First-principles data

C4H5NO2S2 in P212121, No. 19 | r2SCAN+rVV10 shifted to the HSE06 gap | a-axis refractive index at 589 nm 1.90 | refractive index along the b axis at 589 nm 1.97 | c-axis refractive index at 589 nm 1.89
Ca4ReN5 in I4 | r2SCAN shifted to the HSE06 gap | ordinary index n_o at 589 nm (E ⊥ c) 3.25 | c-axis refractive index at 589 nm 2.56
ZrGeTeSe3 in Cmc21, No. 36 | r2SCAN+rVV10 shifted to the HSE06 gap | a-axis refractive index at 589 nm 2.71 | refractive index along the b axis at 589 nm 3.33 | c-axis refractive index at 589 nm 3.79
EuDy2S4 in Pnma, No. 62 | r2SCAN shifted to the HSE06 gap | a-axis refractive index at 589 nm 2.57 | refractive index along the b axis at 589 nm 2.28 | c-axis refractive index at 589 nm 2.46
CaCr2O7 (calcium bichromate) in P21, No. 4 | r2SCAN shifted to the HSE06 gap | n(589 nm) at 26° from the a axis 1.98 | refractive index along the b axis at 589 nm 2.00 | n at 589 nm along the indicatrix axis 11° from the crystallographic c axis 2.02
Sr2TaN3 in Cmcm, No. 63 | r2SCAN shifted to the HSE06 gap | a-axis refractive index at 589 nm 2.57 | refractive index along the b axis at 589 nm 2.55 | c-axis refractive index at 589 nm 2.84
PbGa12O19 in P63/mmc, No. 194 | r2SCAN shifted to the HSE06 gap | ordinary index n_o at 589 nm (E ⊥ c) 2.00 | c-axis refractive index at 589 nm 1.98
Pr2HfS5 in Pnma, No. 62 | r2SCAN shifted to the HSE06 gap | a-axis refractive index at 589 nm 2.98 | refractive index along the b axis at 589 nm 3.07 | c-axis refractive index at 589 nm 2.96
Fe2PoBr8 in C2/m, No. 12 | r2SCAN+U+rVV10 shifted to the HSE06 gap | refractive index along the b axis at 589 nm 2.41 | n(589 nm) at 11° from the a axis 2.56 | n at 589 nm along the indicatrix axis 10° from the crystallographic c axis 2.69
CdFe(SO4)2 in C2/m, No. 12 | r2SCAN+U shifted to the HSE06 gap | refractive index along the b axis at 589 nm 1.71 | n(589 nm) at 17° from the a axis 1.72 | n at 589 nm along the indicatrix axis 19° from the crystallographic c axis 1.74
SrHgF6 in R-3m, No. 166 | r2SCAN shifted to the HSE06 gap | ordinary index n_o at 589 nm (E ⊥ c) 3.01 | c-axis refractive index at 589 nm 4.30
C6H4F2O (difluorophenol) in P212121, No. 19 | r2SCAN+rVV10 shifted to the HSE06 gap | a-axis refractive index at 589 nm 1.73 | refractive index along the b axis at 589 nm 1.78 | c-axis refractive index at 589 nm 1.76
Mg2TaNi3Bi3 in Cc, No. 9 | r2SCAN shifted to the HSE06 gap | refractive index along the b axis at 589 nm 4.34 | refractive index approximately perpendicular to (001) at a wavelength of 589 nm 4.46 | n(589 nm) at 8° from the a axis 4.21
C13H13N3O in Pc, No. 7 | r2SCAN+rVV10 shifted to the HSE06 gap | refractive index along the b axis at 589 nm 1.70 | refractive index approximately perpendicular to (001) at a wavelength of 589 nm 1.90 | n(589 nm) at 9° from the a axis 2.01
TeSe2 in P21/c, No. 14 | r2SCAN+rVV10 shifted to the HSE06 gap | refractive index (589 nm, nearly ⊥ bc plane) 4.00 | refractive index along the b axis at 589 nm 4.72 | n at 589 nm along the indicatrix axis 3° from the crystallographic c axis 4.82
Ca3In2O6 in Pmc21 | r2SCAN shifted to the HSE06 gap | a-axis refractive index at 589 nm 1.97 | refractive index along the b axis at 589 nm 1.95 | c-axis refractive index at 589 nm 1.94
YbAlO3 in Pnma | r2SCAN shifted to the HSE06 gap | a-axis refractive index at 589 nm 1.87 | refractive index along the b axis at 589 nm 1.88 | c-axis refractive index at 589 nm 1.89
K2GeSe3 in C2/m | r2SCAN+rVV10 shifted to the HSE06 gap | refractive index along the b axis at 589 nm 2.19 | n(589 nm) at 50° from the a axis 2.26 | n at 589 nm along the indicatrix axis 16° from the crystallographic c axis 2.29
Ag5BiSe4 in Immm, No. 71 | r2SCAN shifted to the HSE06 gap | a-axis refractive index at 589 nm 4.42 | refractive index along the b axis at 589 nm 4.27 | c-axis refractive index at 589 nm 4.11
CaNdInBr6 in P-31c | r2SCAN+rVV10 shifted to the HSE06 gap | ordinary index n_o at 589 nm (E ⊥ c) 1.99 | c-axis refractive index at 589 nm 1.98
Li3YBi2S6 in C2/m, No. 12 | r2SCAN shifted to the HSE06 gap | RI (λ = 589 nm, ⊥ ab plane) 2.92 | a-axis refractive index at 589 nm 3.11 | refractive index along the b axis at 589 nm 3.11
CsTlPdCl4 in Pmmm, No. 47 | r2SCAN+rVV10 shifted to the HSE06 gap | a-axis refractive index at 589 nm 1.76 | refractive index along the b axis at 589 nm 1.95 | c-axis refractive index at 589 nm 1.92
Ti4BCl6 in P-421m, No. 113 | r2SCAN+U shifted to the HSE06 gap | ordinary index n_o at 589 nm (E ⊥ c) 2.63 | c-axis refractive index at 589 nm 2.17
C10H10O2S2 in C2/c, No. 15 | r2SCAN+rVV10 shifted to the HSE06 gap | RI (λ = 589 nm, ⊥ ab plane) 1.71 | refractive index along the b axis at 589 nm 1.81 | a-axis refractive index at 589 nm 2.01